When As2NbRbSi10Ti4Zr [Pmmn] is calculated with r²SCAN, the formation energy per atom is -0.59 eV/atom. When La2Pd6Be [Fm-3m] is calculated with r²SCAN, the formation energy per atom is -0.82 eV/atom. We ran r²SCAN on Ba2O6PbTi [Pm] and found that its formation energy per atom is -2.64 eV/atom. We ran r²SCAN on Au12C21Si2Ti28 [P1] and found that its formation energy per atom is -0.81 eV/atom. When La32O31Se8S16F [Pmm2] is calculated with r²SCAN, the formation energy per atom is -3.15 eV/atom. We ran r²SCAN on H21Li21Pd16 [I4/mmm] and found that its formation energy per atom is -0.42 eV/atom. We ran r²SCAN on CoPt3Cu [R3m] and found that its formation energy per atom is -0.12 eV/atom. When Bi2MgO6 [P321] is calculated with r²SCAN, the formation energy per atom is -1.35 eV/atom. When N2O6Ra [P-1] is calculated with r²SCAN+rVV10, the formation energy per atom is -1.18 eV/atom. When MgGaAlTe2Se2 [C2] is calculated with r²SCAN+rVV10, the formation energy per atom is -0.82 eV/atom. When In3S6Sc [R3] is calculated with GGA-PBEsol, the formation energy per atom is -0.90 eV/atom. We ran GGA-PBEsol on Ba2HfO6Os [Fm-3m] and found that its formation energy per atom is -2.63 eV/atom. We ran HSEsol on RbTaO3 [Pm-3m] and found that its formation energy per atom is -2.73 eV/atom. We ran r²SCAN on Li14Ba8Sr9H48 [Fm-3m] and found that its formation energy per atom is -0.57 eV/atom. When PbHg10RuSe4S8 [P1] is calculated with r²SCAN+rVV10, the formation energy per atom is -0.21 eV/atom. We ran r²SCAN on Al3Ti [I4/mmm] and found that its formation energy per atom is -0.44 eV/atom. Experimentally, Al3Ti (DO22, I4/mmm) has a formation enthalpy of -146.4 kJ/mol (298 K).